Computed values

## tetragonal BaTiO₃(110) covered by CuInS₂(110)
r2SCAN+rVV10 with HSE06 band edges results
valence band offset (CuInS₂ relative to BaTiO₃): 2.37 eV
conduction band offset (CuInS₂ relative to BaTiO₃): 0.271 eV

## Si(100) covered by AlInN₂(010) [wurtzite (10-10)], lattice match 2
r2SCAN+rVV10 with HSE06 band edges results
valence band offset (AlInN₂ relative to Si): -1.51 eV
conduction band offset (AlInN₂ relative to Si): -0.112 eV

## F-43m BAs(110) on Amm2 BaTiO3(010), fit 2
r2SCAN+rVV10 with HSE06 band edges results
valence band offset (BAs relative to BaTiO₃): 2.78 eV
conduction band offset (BAs relative to BaTiO₃): 1.02 eV

## Pnma SrHfO3(010) on F-43m InP(100), fit 2
r2SCAN+rVV10 with HSE06 band edges results
valence band offset (SrHfO₃ relative to InP): -1.99 eV
conduction band offset (SrHfO₃ relative to InP): 2.37 eV

## Rb₂O(100) covered by TmNiSb(110)
r2SCAN+rVV10 with HSE06 band edges results
remark: 4f levels left out
valence band offset (TmNiSb relative to Rb₂O): 0.579 eV
conduction band offset (TmNiSb relative to Rb₂O): -1.78 eV

## NaBr(100) covered by InN(101̄0), lattice match 3
r2SCAN+rVV10 with HSE06 band edges results
valence band offset (InN relative to NaBr): 1.49 eV
conduction band offset (InN relative to NaBr): -3.16 eV

## ZrSiO₄(100) covered by SrH₂(001)
r2SCAN+rVV10 with HSE06 band edges results
valence band offset (SrH₂ relative to ZrSiO₄): 2.58 eV
conduction band offset (SrH₂ relative to ZrSiO₄): 0.304 eV

## AlGa₃N₄(010) [wurtzite (11-20)] covered by Bi₂TeO₆(010)
r2SCAN+rVV10 with HSE06 band edges results
valence band offset (Bi₂TeO₆ relative to AlGa₃N₄): -0.444 eV
conduction band offset (Bi₂TeO₆ relative to AlGa₃N₄): -1.21 eV

## Cs₂SnCl₆(110) covered by Gd₂O₃(110)
r2SCAN+rVV10 with HSE06 band edges results
remark: 4f levels left out
valence band offset (Gd₂O₃ relative to Cs₂SnCl₆): 1.76 eV
conduction band offset (Gd₂O₃ relative to Cs₂SnCl₆): 3.24 eV

## R-3 MgPSe3(0001) on P63/mmc MoSe2(0001)
r2SCAN+rVV10 with HSE06 band edges results
valence band offset (MgPSe₃ relative to MoSe₂): -1.36 eV
conduction band offset (MgPSe₃ relative to MoSe₂): 0.245 eV

## HoNiSb(110) covered by Zn₂SnO₄(010) [spinel (110)], lattice match 3
r2SCAN+rVV10 with HSE06 band edges results
remark: 4f levels left out
valence band offset (Zn₂SnO₄ relative to HoNiSb): -2.47 eV
conduction band offset (Zn₂SnO₄ relative to HoNiSb): -0.0683 eV

## C2/m SrBi2O4(100) on Fm-3m MgO(100)
r2SCAN+rVV10 with HSE06 band edges results
valence band offset (SrBi₂O₄ relative to MgO): 0.633 eV
conduction band offset (SrBi₂O₄ relative to MgO): -2.53 eV